Simulation summary

ωB97X-D3(BJ) predicts that the gas-phase ligand exchange NbF5 + BCl3 → NbClF4 + BCl2F has a reaction entropy at 298 K and 1 bar of 16.8 J/(mol K) and a zero-point contribution to the reaction enthalpy of 1.7 kJ/mol. transition-state theory on HSE06-D3(BJ)//r2SCAN+rVV10 predicts that the reaction O-H* + RuCp2 → O-Ru(C5H5)* + CpH (RuCp2 = bis(cyclopentadienyl)ruthenium) at a full inhibitor layer of bis(dimethylamino)dimethylsilane (bound by SiMe2(NMe2)2 + H* → SiC4H12N* + C2H7N; 2.1 per nm²), less one molecule per cell, on amorphous SiO$_2$ surface bearing 4.1 OH groups per nm² (in-plane cell area 1.45 nm², pressure of the gas 10 Pa) (remark: not checked against measurements; one patch of a glass that a learned potential made; the reference layer relaxed to a lower form; the slab has a lower form; with estimated vibrations) has a Arrhenius activation energy of the reaction from the adsorbed state (250 °C) of 2.51 eV, a log10 of the rate constant of the reaction from the adsorbed state in s⁻¹ (250 °C) of -12.6, a log10 of the reverse rate constant in s⁻¹ (250 °C) of 5.5, a Arrhenius activation energy of desorption of the gaseous product (250 °C) of 0.94 eV, a log10 of the rate constant of desorption of the gaseous product in s⁻¹ (250 °C) of 8.9 and a log10 of the reaction probability per collision (250 °C) of -22.2. HSE06-D3(BJ)//r2SCAN+rVV10 gives the reaction O-SiH2(NEt2)* + H2O → O-SiH2(OH)* + HNEt2 (co-reactant's ligand exchange; following O-H* + SiH2(NEt2)2 → O-SiH2(NEt2)* + HNEt2; the grafted Si is bonded to one O of the surface) on amorphous InGaZnO4 with 6.9 OH per nm² (1.16 nm² cell) (remark: r2SCAN+rVV10 missed its lab check on barriers; a lower path may exist; one patch of a glass that a learned potential made) an activation barrier (from the adsorbed state) of 0.87 eV, a transition-state energy (relative to the separated reactants) of 0.07 eV, a reverse barrier (from the adsorbed products) of 1.06 eV and an overall barrier (largest rise from any state to a later one, desorption included) of 0.87 eV. HSE06 on r2SCAN geometries predicts that an O atom (bonded to 2 Ga; to 3 Ga without the defect; 2.01 Å from the defect) at an O vacancy (charge +2; the missing O was bonded to 4 Ga; nearest metals Ga at 2.2 Å, Ga at 2.2 Å, Ga at 2.5 Å, Ga at 2.7 Å and Ga at 3.5 Å) in amorphous ternary oxide containing indium and gallium in a mole ratio of 1 to 5 (remark: such values missed their lab check; a learned potential made the glass) has a quadrupole coupling C_Q of ¹⁷O of 5.75 MHz. optB88-vdW//rev-vdW-DF2 predicts that the reaction 1/2 [RhCl3]2(g) → Rh(s) + 3/2 Cl2(g) (remark: this method missed its lab check, putting depositions too far uphill) has an electronic reaction energy of 1.01 eV, a reaction free energy with each gas at 1 bar (200 °C) of 0.47 eV, a reaction free energy with each gas at 1 bar (300 °C) of 0.37 eV and a reaction free energy with each gas at 1 bar (400 °C) of 0.27 eV. RPBE on r2SCAN+rVV10 geometries gives a shorted MIM structure with ruthenium-terminated RuAl(001) plates and a (001)-oriented P4mm BaTiO$_3$ insulator (17 cation planes with BaO outermost, RuAl (structure type CsCl) strained to the film's in-plane cell, sharp-interface monodomain model) (remark: not checked against measurements; the electrode is strained by up to 5.9%; carriers spilled into the film in r2SCAN+rVV10, so barriers and fields reflect a pinned band edge, not the interface) an out-of-plane electric field in the film (negative if it opposes the polarization) of -0.6 MV/cm. r2SCAN+rVV10 gives HfO$_2$ in the polar orthorhombic Pca2_1 structure doped with Sn at 3.12% of cation sites and containing uncompensated O vacancies at 1.56% of O sites (zero stress, one Hf$_{31}$SnO$_{63}$ special quasirandom structure (SQS)) an effective coordination number of Sn of 5.4, a mean bond length of Sn of 2.284 Å, an effective coordination number of Hf of 6.7, a mean bond length of Hf of 2.128 Å, an effective coordination number of O of 3.4 and a mean bond length of O of 2.130 Å. HSE06 ΔSCF gives an In atom (bonded to 6 O at 2.10 to 2.37 Å; 2.9 Å from the defect's centre; 0.6 Å into the amorphous Al2O3 from the interface) at an O vacancy with added N (charge +2; spin moment 1 μB; 2.5 Å into the amorphous Al2O3 from the interface) in a stack of a-Al$_2$O$_3$/a-InGaZnO$_4$ stack (remark: atoms' shifts narrowly missed their lab check; one small model of the interface; the mean of any spin-split line; includes a wider rearrangement of the stack; atoms move off their sites) a core-level In 3d binding-energy shift (relative to the same atom without the defect) of 0.78 eV. rev-vdW-DF2 predicts that Al(C$_2$H$_5$)$_2$F/Al$_3$Ta(110) (Al-terminated) has a Al-F bond length within the adsorbate of 1.88 Å. r2SCAN+rVV10 gives Sb-doped tetragonal (P42/nmc) Hf$_{0.5}$Zr$_{0.5}$O$_2$ with Sb on 6.25% of cation sites and compensating vacancies on 1.56% of O sites (zero stress, one Hf$_{15}$Zr$_{15}$Sb$_2$O$_{63}$ special quasirandom structure (SQS)) (remark: not checked against measurements; the tetragonal cell is distorted, and is tetragonal only on average) a shortest edge of the pseudocubic cell of 5.085 Å, a middle edge of the pseudocubic cell of 5.095 Å and a longest edge of the pseudocubic cell of 5.211 Å. DFT (r2SCAN) gives an In atom (bonded to 6 O; 2.38 Å from the defect) at an O vacancy (charge +2; the missing O was bonded to 4 In; nearest metals In at 2.2 Å, In at 2.4 Å, In at 2.4 Å, In at 2.4 Å and Zn at 3.6 Å) in amorphous indium gallium zinc oxide with an atomic ratio of In:Ga:Zn = 5:1:3 (remark: such values missed their lab check, which had only other elements; a learned potential made the glass) a quadrupole coupling C_Q of ¹¹⁵In of 181 MHz and a field-gradient asymmetry η of 0.16. PBE0-D3(BJ) on r2SCAN+rVV10 geometries predicts that the reaction Al-O + NH3 → Al-NH2 + H-O of one molecule with one Al-O bond in Al$_2$O$_3$ in non-crystalline form (for one representative 1.77 Å Al–O bond, attacked Al coordinated by 4 O, leaving O by 3 Al, at 115° and 118° to the breaking bond) (remark: a learned potential made the glass; the attacked bond doesn't fully break) has a theoretical gap of the cell at Γ (in the product) of 5.98 eV. rev-vdW-DF2 gives NH$_2$* + O* → NH* + OH* on TiN(100) (N/Ti termination) (remark: not checked against measurements) a reaction energy (each species adsorbed separately) of 0.64 eV. RPBE//rev-vdW-DF2 gives SiHF$_3$_ads on ruthenium (0001) (remark: the same calculation in rev-vdW-DF2 missed its lab check) an adsorption energy (negative if bound) of 0.16 eV and a formation energy (against HF(g), SiH4(g) and H2(g)) of -3.36 eV. HSE06 on r2SCAN geometries gives an O atom (of a hydroxyl; neighbours Zn at 2.03 Å (which has 3 O), Zn at 2.08 Å (5 O), Zn at 2.09 Å (4 O), Zn at 2.20 Å (5 O); H at 1.059 Å; 1.06 Å from the defect) at interstitial H (charge -1; as a hydroxyl; nearest metals Zn at 2.3 Å, Zn at 2.4 Å, Zn at 2.5 Å, In at 2.5 Å and Zn at 2.7 Å) in amorphous indium gallium zinc oxide with an atomic ratio of In:Ga:Zn = 2:1:3 (remark: such values missed their lab check; a learned potential made the glass; it may ionize in a larger cell; metals trap two of the electrons, and in HSE06 such forms are almost never as stable as charge +1; includes a lasting rearrangement of the glass) a quadrupole coupling C_Q of ¹⁷O of 1.45 MHz and a field-gradient asymmetry η of 0.77. HISS predicts that a Si dangling bond (backed by three Si, a model of the Pb1 centre) with added NH2 near the interface of SiO$_2$/Si(001) (0.7 angstroms inside the silicon from interface 2) (remark: one site in one model; the site was built around H, so may be tight; a lower structure may be missing; not checked against measurements) has a binding energy (positive if bound) relative to a free NH2 radical (charge 0 before and after) of 3.78 eV, a binding energy (positive if bound) relative to a free NH2 radical (Fermi level at the VBM of Si) of 3.78 eV, a binding energy (positive if bound) relative to a free NH2 radical (Fermi level at mid-gap of Si) of 3.78 eV and a binding energy (positive if bound) relative to a free NH2 radical (Fermi level at the CBM of Si) of 3.66 eV. r2SCAN+rVV10 predicts that H$_2$S/H(1 ML, fcc)/Co(0001) (non-dissociative adsorption, θ = 1.19 nm⁻²) (remark: not checked against measurements) has an adsorption energy (negative if bound) of -0.19 eV. LAK on r2SCAN geometries predicts that a Ga atom (bonded to 5 O; 3.05 Å from the defect) at interstitial H (charge -1; as a hydroxyl; nearest metals Zn at 2.4 Å, In at 2.7 Å, In at 2.8 Å, Ga at 2.8 Å and Ga at 3.0 Å) in amorphous indium gallium zinc oxide with an atomic ratio of In:Ga:Zn = 1:3:2 (remark: such values missed their lab check; a learned potential made the glass; it may ionize in a larger cell; metals trap two of the electrons, and in HSE06 such forms are almost never as stable as charge +1) has a quadrupole coupling C_Q of ⁷¹Ga of 19.2 MHz. r2SCAN on r2SCAN+rVV10 geometries gives an N atom (bonded to H, C and N, and to Mo of the surface) of intact adsorbed benzotriazole on clean Mo(110) (coverage = 0.89/nm2) a Bader charge of N (ground state) of -0.90 e, a Bader charge of N (with the core hole, counting its charge) of -1.02 e and an adsorbate's gain of Bader electrons with the core hole (which overstates the charge transfer) of 0.78. scalar-relativistic r2SCAN predicts that a single gas-phase pair of neutral O and Ag atoms (spin-polarized (unrestricted), lowest state found) has an expectation value of S² (0.2 Å apart) of 0.76, an expectation value of S² (0.25 Å apart) of 0.76, an expectation value of S² (0.3 Å apart) of 0.75, an expectation value of S² (0.35 Å apart) of 0.75, an expectation value of S² (0.4 Å apart) of 0.75 and an expectation value of S² (0.45 Å apart) of 0.76. r2SCAN on r2SCAN+rVV10 geometries predicts that the reaction Hf-O + H2O → Hf-OH + H-O of one molecule with one Hf-O bond in Hf$_2$Si$_2$O$_5$N$_2$ in non-crystalline form (attack on Hf bonded to 3 O and 2 N, at one 2.02 Å bond chosen for a low-energy TS, the leaving O linking 3 Hf with angles of 122° and 133° to that bond) (remark: the same calculation in r2SCAN+rVV10 missed its lab check on reaction energies; a learned potential made the glass; other bonds change too; the search is unsure in glasses with a metal; the attacked bond doesn't fully break) has a reaction energy (from the free gas and the empty glass, negative if favourable) of -1.78 eV. a collision-limit estimate on PBE0-D3(BJ) predicts that the gas-phase reaction Si(CF3)(OMe)3 → Si(OMe)3 + CF3 (remark: not checked against measurements) has a log10 of an upper bound on the high-pressure rate constant in s⁻¹ (200 °C) of -20.7, a log10 of an upper bound on the high-pressure rate constant in s⁻¹ (300 °C) of -13.6 and a log10 of an upper bound on the high-pressure rate constant in s⁻¹ (400 °C) of -8.7. rev-vdW-DF2 gives 1T-PtSe$_2$ (monolayer, free-standing), defect: Cu adatom (remark: not checked against measurements) a formation energy when neutral (from fcc Cu) of 1.80 eV. ωB97M-V/SMD//B3LYP-D4 gives Hf–N bond scission by H$_3$PO$_4$(aq) in the Hf(OH)$_3$-NHHf(OH)$_3$ cluster model of an oxidized Hf nitride surface (3 additional explicit water molecules, 1 M etchant, pathway in which the metal first binds the incoming group) (remark: this method missed its lab check; no saddle was found, so a constrained structure stands in for it; includes the metal's uptake of water; the metal may hold too few waters; forms with a further bridge, which can be much lower, were left out) a Gibbs energy of the second transition state relative to the separated reactants (Hf-N breaks, 25 °C) of -136.0 kJ/mol.